According to r²SCAN, Hf3O in R-3c has a calculated band gap of 0.00 eV. At the rev-vdW-DF2 level, TaMo3S8 in Imm2 (-1.5% isotropic strain within the (010) plane) shows a density of states within about 0.4 eV of the Fermi level of 0.287 states/eV per atom, an energy relative to the unstrained cell of 7.314 meV/atom and a mean in-plane stress, positive in tension of -4.182 GPa. According to rev-vdW-DF2, PbGeO2 in P4mm has a volume of 16.5 Å³ per atom. According to r²SCAN, a sheet of WVS2Te2 (+1.5% biaxial strain in its plane) has a net moment of 0.09 μB per atom. According to CHGNet 0.3.0 (machine-learned potential), an atomically thin sheet of NbMo2S3Se3 (biaxially strained in plane by +0.5%) has an energy relative to the unstrained cell of 0.647 meV/atom and a mean in-plane stress, positive in tension of 0.615 N/m. According to rSCAN, Pt3NiAl4 in R3 (+2.4% biaxial strain in the (0001) plane) (remark: doubtful) has a density of states within about 0.2 eV of the Fermi level of 0.193 states/eV per atom. At the PBE level, Mn2OS in P-6m2 (at 10 GPa) shows a calculated band gap of 0.00 eV. According to LDA, PbTaO3 in Pm-3m has a lowest optical phonon at the zone centre (negative if imaginary) of 49.24 cm⁻¹. At the r²SCAN level, ordered Zn0.75Cd0.25 in I4/mmm shows a volume of 16.3 Å³ per atom. According to PBE, Li4MnCo3O8 in R-3m (-1% biaxial strain in the (0001) plane) has a net moment of 0.12 μB per atom. According to SevenNet-0 (machine-learned potential), ScInAl2O6 in R3 has a shear modulus (Hill average) of 86.35 GPa, a Young's modulus (Hill average) of 221.7 GPa, an elastic constant C11 of 340.1 GPa, an elastic constant C12 of 152.7 GPa, an elastic constant C13 of 93.60 GPa and an elastic constant C33 of 228.1 GPa. At the r²SCAN level, NaLiFe2F6 in Amm2 (AFM stacking of FM (100) layers) (remark: doubtful: so small a gap may close between the k-points) shows a calculated band gap of 0.08 eV. At the PBEsol level, PbHgS2 in R-3m (remark: doubtful: it includes the strain energy of another functional's geometry) shows an energy of formation of -0.29 eV per atom. According to PBE0, NaY2FeO6 in R-3 has a largest spin moment on one atom of 2.684 μB. At the PBE level, ordered Ta0.5Nb0.5N in P3m1 shows a lattice constant a of 3.169 Å, a lattice constant c of 6.060 Å, a density of 9.511 g/cm³ and a mean distance to the nearest neighbour of 1.983 Å. According to PBEsol, Fe3Co2Cu7 in P-4m2 (pressure: 4 GPa) has a net moment of 0.94 μB per atom. According to LDA, a sheet of Cr3Se4 (-1% uniaxial strain along a shortest lattice vector) has a calculated band gap of 0.00 eV. According to PBE, a sheet of Ti2N2ClBr (on the lattice of Zr2N2ClBr) has a mean distance to the nearest neighbour of 2.188 Å, a height between the outermost atoms of 5.778 Å and a mean distance from the Ti site to its 4 nearest neighbours of 2.075 Å. At the r²SCAN level, Li2N2S3O3 in C2 shows a volume of 14.5 Å³ per atom. According to PBE, Ge2SSe in Pmn21 (remark: doubtful: it includes the strain energy of another functional's geometry) has an energy of formation of -0.24 eV per atom. According to PET-OMat-S (machine-learned potential), AuAg3 in Pmmn (uniaxial strain ∥ [010]: +1.2%) has an energy relative to the unstrained cell of 0.749 meV/atom and a uniaxial stress, positive in tension of 1.124 GPa. At the LDA level, In3GaO6 in R3 shows a calculated band gap of 1.03 eV. At the r²SCAN level, TiAu2 in I4/mmm (+0.8% isotropic strain within the (001) plane) shows a lowest optical phonon at the zone centre (negative if imaginary) of 113.4 cm⁻¹. At the HSE06 level, TiWO5 in I4mm (pressure: 10 GPa) shows a calculated smallest direct gap of 2.098 eV. At the PET-OMAD-S (machine-learned potential) level, IrCu in Pm-3m shows a bulk modulus of 247 GPa. According to PET-OMat-S (machine-learned potential), Sr2ZrNbO6 in P4/mmm has a bulk modulus of 160 GPa. According to WC, an atomically thin sheet of BiSnSbS4 has a calculated smallest direct gap of 0.898 eV. At the MACE-MPA-0 (machine-learned potential) level, LiFeO2 in P6_3mc (+1.5% isotropic strain within the (0001) plane) (remark: not the ground state) shows an energy relative to the unstrained cell of 4.930 meV/atom and a mean in-plane stress, positive in tension of 5.304 GPa. According to SCAN, ordered Sn0.5Si0.5O2 in Pnc2 has a calculated band gap of 3.21 eV. According to revPBE+SOC, an atomically thin sheet of SbP (biaxially strained in plane by +1.5%) (remark: doubtful) has an electron affinity of 3.87 eV. According to HSE06@PBE, InGa5N6 in R3 (+1.6% isotropic strain within the (11-20) plane) has a calculated band gap of 2.07 eV. According to MACE-MPA-0 (machine-learned potential), Hf2SnSiO8 in Cmm2 (+0.75% isotropic strain within the (010) plane) has a volume of 11.5 Å³ per atom.